Task: estimate the HSE06 result for tetragonal SrCdBiF (P4/nmm).
Answer: lowest optical-branch frequency at the BZ center (negative for an imaginary mode) 47.85 cm⁻¹